{"compound": "Sc4Hf2C5", "space_group": "C2/m", "method": "r2SCAN", "atomic volume [Å³ per atom]": 14.3}
{"compound": "lutetium scandium nitride (Lu3Sc2N4)", "space_group": "R-3m", "system": "spin polarisation off", "method": "r2SCAN", "K_0 [GPa]": 144}
{"compound": "Lu3As5O12", "space_group": "R3", "method": "r2SCAN", "theoretical minimum vertical gap between the valence and conduction bands [eV]": 3.67, "theoretical band-gap energy (incl. SOC) [eV]": 3.66}
{"compound": "Zr12Co15Al32 intermetallic", "space_group": "R3m", "method": "r2SCAN", "crystallographic density D_x [g/cm³]": 5.40, "ΔE vs. competing phases [meV atom⁻¹]": 28, "cohesive energy E_c [eV atom⁻¹]": 4.85, "total density of states (TDOS) at E_F [per eV per atom]": 0.51}